DFT results

| compound | functional | remark | k_ex per path, adatom ↔ surface atom (T = 25 °C) [s⁻¹] | k_ex per path, adatom ↔ surface atom (T = 100 °C) [s⁻¹] | k_ex per path, adatom ↔ surface atom (T = 250 °C) [s⁻¹] | k_ex per path, adatom ↔ surface atom (T = 400 °C) [s⁻¹] |
|---|---|---|---|---|---|---|
| single Mo adatom on Ta(110) with Ru in a quarter of its top layer | transition-state theory on r2SCAN+rVV10 | not checked against measurements; a lower route may have been missed; a lower site may have been missed; the added element's arrangement is assumed; the prefactor is assumed, and may be tenfold off | 6.4e-08 | 0.00066 | 25 | 8500 |
| a single Mo adatom on Mo(110) with Cu in a quarter of its top layer | transition-state theory on RPBE with r2SCAN+rVV10's prefactor | not checked against measurements; the added element's arrangement is assumed; the prefactor is assumed, and may be tenfold off | 1.6e-05 | 0.043 | 360 | 53000 |
| single Mo adatom on Cu(100) with Ga in a quarter of its top layer | transition-state theory on RPBE with r2SCAN+rVV10's prefactor | not checked against measurements; the adatom is metastable, as it's lower once it enters or rearranges the surface; the added element's arrangement is assumed; the prefactor is assumed, and may be tenfold off | 110000 | 3.4e+06 | 1.6e+08 | 1.4e+09 |
| single adsorbed Ru atom on Ru(0001) surface-alloyed with Pb to 25% of the top layer | transition-state theory on r2SCAN+rVV10 with PBEsol's prefactor | not checked against measurements; the adatom is metastable, as it's lower once it enters or rearranges the surface; the program warned about an electronic state; the slab's magnetism may be an artefact; the added element's arrangement is assumed; the prefactor is assumed, and may be tenfold off | 2.8e-09 | 5e-05 | 3.6 | 1700 |
| a single Ir adatom on Ir(100) | transition-state theory on RPBE with r2SCAN+rVV10's prefactor | the same calculation in r2SCAN+rVV10 missed its lab check on barriers; the prefactor is assumed, and may be tenfold off | 2300 | 140000 | 1.6e+07 | 2.2e+08 |
| single adsorbed W atom on W(110) surface-alloyed with Cu to 25% of the top layer | transition-state theory on r2SCAN+rVV10 | not checked against measurements; the added element's arrangement is assumed; the prefactor is assumed, and may be tenfold off | 1.8e-07 | 0.0013 | 32 | 8600 |
| single Ru adatom on Co(0001) with Ti in a quarter of its top layer | transition-state theory on RPBE | not checked against measurements; the added element's arrangement is assumed; the prefactor is assumed, and may be tenfold off | 2.7e-07 | 0.0018 | 39 | 10000 |
| homoepitaxial Rh adatom on Rh(100) | transition-state theory on RPBE with r2SCAN+rVV10's prefactor | the same calculation in r2SCAN+rVV10 missed its lab check on barriers; the prefactor is assumed, and may be tenfold off | 1.3e-06 | 0.0061 | 96 | 20000 |